{"formula": "Nb2Ti3C5(100) surface", "sg": "C2/m", "case": "13.3 Å film", "xc": "r²SCAN+SOC", "surface energy per unit area [J m⁻²]": 3.8}
{"formula": "V9W(010) surface", "sg": "P2_1/m", "case": "8.4 Å film", "xc": "DFT-PBEsol", "surface energy per unit area [J m⁻²]": 2.8}
{"formula": "InAlPSb(11-20) surface", "sg": "P3m1", "case": "4.2 Å film", "xc": "PET-MAD-S 1.6 (machine-learned potential)", "surface energy per unit area [J m⁻²]": 0.5}
{"formula": "D019 Fe3Ge(10-11) surface", "case": "12.0 Å film", "xc": "DFT-r2SCAN", "remark": "doubtful", "surface energy per unit area [J m⁻²]": 1.9}
{"formula": "Sc6RuP2(10-10) surface", "sg": "P-62m", "case": "18.5 Å film", "xc": "DFT-r2SCAN", "surface energy per unit area [J m⁻²]": 0.9}
{"formula": "Ta4Mo3(100) surface", "sg": "C2/m", "case": "10.1 Å film", "xc": "DFT-r2SCAN", "surface energy per unit area [J m⁻²]": 3.0}
{"formula": "ScCr2Te4(110) surface", "sg": "C2/m", "case": "11.3 Å film", "xc": "DFT-PBEsol", "surface energy per unit area [J m⁻²]": 0.7}
{"formula": "MgSc3Ru2(110) surface", "sg": "P4/mmm", "case": "9.1 Å film", "xc": "optPBE-vdW", "remark": "doubtful: it includes the strain energy of another functional's geometry", "surface energy per unit area [J m⁻²]": 1.6}
{"formula": "CoVO4(100) surface", "sg": "C2/m", "case": "11.0 Å film", "xc": "DFT-PBEsol", "surface energy per unit area [J m⁻²]": 1.1}
{"formula": "YAgS2(100) surface", "sg": "C2", "case": "6.6 Å film", "xc": "DFT-r2SCAN", "surface energy per unit area [J m⁻²]": 0.6}
{"formula": "ZrPt4Pd(010) surface", "sg": "Cmcm", "case": "5.9 Å film", "xc": "DFT-r2SCAN", "surface energy per unit area [J m⁻²]": 2.3}
{"formula": "titanium digermanide(11-20) surface", "sg": "P6_222", "case": "10.6 Å film", "xc": "rVV10", "remark": "doubtful: it includes the strain energy of another functional's geometry", "surface energy per unit area [J m⁻²]": 1.5}
{"formula": "Au3Ag2In2", "sg": "C2/m", "case": "(001) surface, 13.2 Å film", "xc": "PET-MAD-S 1.6 (machine-learned potential)", "surface energy per unit area [J m⁻²]": 0.8}
{"formula": "ZrRuIn(001) surface", "sg": "Cmcm", "case": "11.0 Å film", "xc": "r²SCAN+SOC", "remark": "doubtful: it includes the strain energy of another functional's geometry", "surface energy per unit area [J m⁻²]": 1.7}
{"formula": "dicobalt carbide(110) surface", "sg": "Pnnm", "case": "6.1 Å film", "xc": "DFT-PBEsol", "surface energy per unit area [J m⁻²]": 2.5}
{"formula": "Ca2RhN2(001) surface", "sg": "I4/mmm", "case": "12.2 Å film", "xc": "optB88-vdW", "surface energy per unit area [J m⁻²]": 1.0}
{"formula": "BiSb3Te6", "sg": "Imm2", "case": "(100) surface, 4.3 Å film", "xc": "r²SCAN+SOC", "remark": "doubtful: it includes the strain energy of another functional's geometry", "surface energy per unit area [J m⁻²]": 0.1}
{"formula": "Y2SSe2", "sg": "Immm", "case": "(010) surface, 11.2 Å film", "xc": "mBEEF", "remark": "doubtful: it includes the strain energy of another functional's geometry", "surface energy per unit area [J m⁻²]": 0.4}
{"formula": "Pd8Zn2As(001) surface", "sg": "Immm", "case": "6.6 Å film", "xc": "PET-OMat-S (machine-learned potential)", "surface energy per unit area [J m⁻²]": 1.2}
{"formula": "MgGa2SiN4(100) surface", "sg": "I-42m", "case": "11.4 Å film", "xc": "DFT-r2SCAN", "surface energy per unit area [J m⁻²]": 3.5}
{"formula": "MgRuIn2", "sg": "Cmcm", "case": "(110) surface, 9.7 Å film", "xc": "DFT-r2SCAN", "surface energy per unit area [J m⁻²]": 1.2}
{"formula": "NbRu5(100) surface", "sg": "Cmmm", "case": "7.6 Å film", "xc": "PET-OMat-S (machine-learned potential)", "surface energy per unit area [J m⁻²]": 2.8}
{"formula": "Sr2PdAg(010) surface", "sg": "P2_1/m", "case": "6.9 Å film", "xc": "DFT-r2SCAN", "surface energy per unit area [J m⁻²]": 0.7}
{"formula": "BaAl2S4", "sg": "I422", "case": "(100) surface, 15.3 Å film", "xc": "HSEsol+SOC", "remark": "doubtful: it includes the strain energy of another functional's geometry", "surface energy per unit area [J m⁻²]": 0.3}